DFT results

When sigma-5 (310)[001] symmetric tilt grain boundary in fcc Cu with Ta impurity (solute at its minimum-energy site, area per solute 0.81 nm²) is calculated with r²SCAN, the shortest Ta-Cu distance from the solute is 2.66 Å, the Bader charge of the Ta solute is 1.29 e, the Hirshfeld magnetic moment of the Ta solute is 0.00 μB and the Voronoi volume of the Ta solute is 14.7 Å³.